Within r2SCAN-L, the neutral Np vacancy (VNp) (site 1 of 2) in hexagonal NpPt3 (P63/mmc, no. 194) (simulation box of 32 atoms) is found to have a DOS near E_F (about ±0.4 eV) of 0.876 states/eV per atom, a spin polarisation in the vicinity of the Fermi level of 49.33 %, a total magnetization of the cell of 20.71 Bohr magnetons and a maximum local spin moment of 2.986 Bohr magnetons. Within MS-PBEl, the neutral Pd vacancy (VPd) in cubic PdGeTe (P213, no. 198) (simulation box of 24 atoms) is found to have a DOS near E_F (about ±0.4 eV) of 0.339 states/eV per atom. A neutral C vacancy (next to 3 Cr and 3 Ti) in Ti3CrC4 (R-3m) (32-atom cell) was studied in HSE06, where its DOS near E_F (about ±0.4 eV) equals 0.184 states/eV per atom, its spin polarisation in the vicinity of the Fermi level equals 31.09 %, its total magnetization of the cell equals 8.031 Bohr magnetons and its maximum local spin moment equals 2.261 Bohr magnetons. Be on the Co site (BeCo) in L12 CoPt3 (1 in every 8 substituted) was studied in r2SCAN+rVV10, where its DOS near E_F (about ±0.4 eV) equals 0.785 states/eV per atom, its spin polarisation in the vicinity of the Fermi level equals -16.17 % and its maximum local spin moment equals 2.278 Bohr magnetons. Ni on the Co site (NiCo) (site 5 of 5) in hexagonal FeCo9 (P-6m2, no. 187) (11.1% Ni doping) was studied in PBEsol+SOC, where its DOS near E_F (about ±0.4 eV) equals 1.029 states/eV per atom, its total magnetization of the cell equals 15.7 Bohr magnetons, its maximum local spin moment equals 2.385 Bohr magnetons and its maximum on-site orbital magnetic moment (absolute value) equals 0.079 Bohr magnetons. Within HSE06, the neutral Pt vacancy (VPt) in tetragonal RuPtO4 (I41md, no. 109) (simulation box of 24 atoms) is found to have a DOS near E_F (about ±0.4 eV) of 0.261 states/eV per atom. Within PBEsol, Rb substituting for Ba (10-fold site) in Ba2RhPdGa (P4/nmm) (12.5% Rb) is found to have a DOS near E_F (about ±0.4 eV) of 0.466 states/eV per atom. Within WC, Sc3Pd2In3 (P-62m) is found to have a DOS near E_F (about ±0.4 eV) of 0.602 states/eV per atom. Within r2SCAN, the neutral As vacancy (VAs) (8-fold site) in tetragonal Ti2SiAs3 (P-4m2, no. 115) (simulation box of 48 atoms) is found to have a DOS near E_F (about ±0.4 eV) of 0.339 states/eV per atom. A neutral Hf antisite on the Fe site (HfFe) (site 2 of 2) in orthorhombic HfFe6Ga6 (Immm, no. 71) (simulation box of 26 atoms) was studied in r2SCAN, where its DOS near E_F (about ±0.4 eV) equals 0.426 states/eV per atom, its spin polarisation in the vicinity of the Fermi level equals -5.14 %, its total magnetization of the cell equals 23.48 Bohr magnetons and its maximum local spin moment equals 2.563 Bohr magnetons. The neutral Se vacancy (VSe) (site 2 of 4) in hexagonal TaW2MoSe8 (P-6m2, no. 187) (simulation box of 36 atoms) was studied in rVV10, where its DOS near E_F (about ±0.4 eV) equals 0.257 states/eV per atom. Within PBEsol, hexagonal Mg14MnBi (P-6m2, no. 187) is found to have a DOS near E_F (about ±0.4 eV) of 0.493 states/eV per atom, a spin polarisation in the vicinity of the Fermi level of -17.15 % and a maximum local spin moment of 3.744 Bohr magnetons. Lu substituting for Ta in Ta2Si (I4/mcm) (1 in 16) was studied in PBEsol, where its DOS near E_F (about ±0.4 eV) equals 0.585 states/eV per atom. Within WC, Mn on the Ru site (MnRu) (site 4 of 4) in hexagonal Ru7Rh (P-6m2, no. 187) (14.3% Mn doping) is found to have a DOS near E_F (about ±0.4 eV) of 0.944 states/eV per atom. Within r2SCAN+D4, P on the Bi site (PBi) in tetragonal BaZn2Bi2 (I4/mmm, no. 139) (25% P doping) (remark: doubtful) is found to have a DOS near E_F (about ±0.4 eV) of 0.258 states/eV per atom. Within r2SCAN, the neutral C vacancy (VC) in α-CTa2 (P-3m1, no. 164) (simulation box of 27 atoms) is found to have a DOS near E_F (about ±0.4 eV) of 0.357 states/eV per atom. Within LDA, Ta substituting for Np in NpTe (Fm-3m) (1 in 16) is found to have a DOS near E_F (about ±0.4 eV) of 3.382 states/eV per atom, a spin polarisation in the vicinity of the Fermi level of 84.30 %, a total magnetization of the cell of 65.08 Bohr magnetons and a maximum local spin moment of 3.888 Bohr magnetons. Within r2SCAN+SOC, a neutral Pd vacancy (site 3 of 5) in ScPd14Zn (P4/mmm) (32-atom cell) is found to have a DOS near E_F (about ±0.4 eV) of 1.044 states/eV per atom. Within HSE06, a neutral La antisite on the Ca site (LaCa) (next to 12 Ca) in rhombohedral Ca3La2 (R-3m, no. 166) (simulation box of 35 atoms) is found to have a DOS near E_F (about ±0.4 eV) of 1.049 states/eV per atom. Within HSE06, a neutral Au self-interstitial (Au_i) in trigonal AuInBi (P3m1, no. 156) (simulation box of 36 atoms) is found to have a DOS near E_F (about ±0.4 eV) of 0.344 states/eV per atom. Within r2SCAN+SOC, Al on the Ga site (AlGa) in tetragonal Ti5Ru4Ga (P4/mmm, no. 123) (1 in every 4 substituted) is found to have a DOS near E_F (about ±0.4 eV) of 0.533 states/eV per atom. LaFeCuAl5 (C2) was studied in r2SCAN, where its DOS near E_F (about ±0.4 eV) equals 0.496 states/eV per atom. Within LDA, a neutral Mg interstitial in BaMg6Zn4 (P-6m2) (33-atom cell) is found to have a DOS near E_F (about ±0.4 eV) of 0.374 states/eV per atom. Na on the Sr site (NaSr) (9-fold site) in orthorhombic Sr5Ag2In (Fmmm, no. 69) (1 in every 20 substituted) was studied in HSE06, where its DOS near E_F (about ±0.4 eV) equals 0.589 states/eV per atom.